Calculated properties

We ran rev-vdW-DF2 on atomic I coadsorbed with 13.6 preadsorbed F atoms per nm² on Ir(111) (supercell area of 1.03 nm²) and found that its shortest I–Ir bond length between adsorbate and surface is 2.65 Å.